First-principles data

Task: estimate the r²SCAN result for ErNi2Sn2 (P21/m) (remark: 4f moments left out).
Answer: magnetic moment per atom 0.00 Bohr magnetons per atom

Q: What does HSE06, with the vacuum from r2SCAN+rVV10 give for the (0001) surface of CdI2-type GeI2 (P-3m1)?
A: The ionization energy (HSE06) is 5.93 eV and the hybrid-functional (HSE06) electron affinity at the most stable facet is 3.43 eV.